Simulation summary

| Crystal | Case | Functional | Remark | Reactive adsorption energy from the gas (negative if exothermic) [eV] |
|---|---|---|---|---|
| Ti(NMe2)4 adsorbed on GaN(0001), with OH on three in four of the top Ga atoms and H2O on the rest | coverage 0.95 per nm², reacted: TiC8H25N4 (with H from the surface, on O) | RPBE-D3//r2SCAN+rVV10 | not checked against measurements; the slab has an unscreened polarization field; the surface is metastable, as it has a lower form; other products may be lower | -1.21 |
| NO adsorbed on Si0.5Ge0.5(100)-(2×1), with one Cl on each dimer atom | coverage 0.82 per nm², reacted: its N on 1 Ge and 1 Si, its O on 1 Si, inserted into a surface bond, and in the surface 2 Ge-Si bonds opened | HSE06-D3//r2SCAN+rVV10 | not checked against measurements; one random arrangement of the alloy; other products may be lower | -0.80 |
| trifluoroacetylacetone (enol) adsorbed on bare monoclinic HfO2(-111) | coverage 0.76 per nm², reacted: split into C5H4O2F3 (on Hf) and H (on O), 1 O-H bond opened | ωB97M-V//r2SCAN+rVV10 | not checked against measurements; other products may be lower | -3.24 |
| SiF4 adsorbed on bare bixbyite In2O3(111) | coverage 0.56 per nm², reacted: split into SiF3 (on O) and F (on In), 1 Si-F bond opened | rev-vdW-DF2//r2SCAN+rVV10 | not checked against measurements; other products may be lower | -1.57 |